A neutral Al vacancy (site 2 of 3) in IrRh4Al5 [P4/mmm] (40-atom cell, from the pure elements) was studied in DFT-PBEsol, where its energy of formation equals 2.5 eV. A neutral Te-on-Ge antisite defect in CoGeTe [Pbca, No. 61] (24-atom cell, from the pure elements) was studied in DFT-PBEsol (remark: doubtful), where its energy of formation equals 1.0 eV. A neutral Au vacancy defect (site 4 of 7) in Au₁₄CuIn [Amm2, No. 38] (32-atom cell, from the pure elements) was studied in DFT-PBEsol, where its energy of formation equals 0.5 eV. Within DFT-HSE06, a neutral Al-on-Ni antisite defect in Ni₂Cu₅Al [Pbam, No. 55] (32-atom cell, from the pure elements) (remark: doubtful: it includes the strain energy of another functional's geometry) is found to have an energy of formation of 0.2 eV.